First-principles data

Compound, Space group, System, Method, Remark, Result
ordered Si0.5Ge0.5, Pmma, -1.6% [001] uniaxial strain, GFN1-xTB (tight binding), -, "energy relative to the unstrained cell 1.380 meV/atom; uniaxial stress, positive in tension -1.172 GPa"
SnSiO4, Pmma, at 1.5 GPa, GLLB-SC, doubtful, hole mass (harmonic mean over directions) 1.650 m_e